DFT results

pristine Rh(111), O atom (bonded to Ru, and to 2 Rh of the surface; one of 2 alike) of intact adsorbed RuO4, adsorption density 1.01 nm⁻²
functional: RPBE ΔSCF on r²SCAN+rVV10 geometries
remark: its lab check passed, but had no case like this; partly dissociated, with a bond stretched by over 18%; at best metastable, as a reacted form is lower
core-level O 1s binding energy (from the Fermi level, calibrated to one measured line): 529.70 eV

polar Pca2₁ phase of HfO₂ with 3.12 cat.% Mg and compensating vacancies on 1.56% of O sites, uniform cation-plane-crossing switching path through Pbcm (oxygen crosses), (001) film, ε_biax = 0%, one quasirandom Hf₃₁MgO₆₃ cell
functional: r²SCAN+rVV10
remark: this method missed its lab check; real films switch at far lower fields
intrinsic coercive field from the path's steepest slope (forward): 17.5 MV/cm
intrinsic coercive field from the path's steepest slope (backward): 17.4 MV/cm